Calculated properties

## gaseous Cu(thd)2⁺, triplet, cation of: bis(2,2,6,6-tetramethyl-3,5-heptanedionato)copper
ωB97X-D3(BJ) results
remark: a ground state's spin is unsure
center-to-ligand d_min(Cu–O): 1.857 Å
maximum Cu–O distance (central atom to ligand): 2.006 Å
smallest O–Cu–O bond angle: 87 degrees
widest O–Cu–O angle: 175 degrees